CsCl-type InRh (space group Pm-3m) by DFT-PBEsol -> average DOS within approximately ±0.2 eV of the Fermi level 0.557 states/eV per atom, mean Fermi speed 3.854 10⁵ m/s
monoclinic PbCdSnTe3 (space group Cm), +4.5% axial strain along [100] at fixed cross-section by DFT-PBEsol -> total energy per atom referenced to zero strain 12.24 meV per atom, uniaxial stress (+ tensile, − compressive) 2.174 GPa
trigonal HfSSe (space group P3m1), at p = 0.5 GPa by PBE+D3(BJ) -> frequency of the lowest Γ-point optical mode (negative values denote imaginary frequencies) 109.8 1/cm
orthorhombic Ta3NbO10 (space group Pmm2), uniaxial strain ∥ [001]: +3% by DFT-r2SCAN -> CBM effective mass 0.62 m0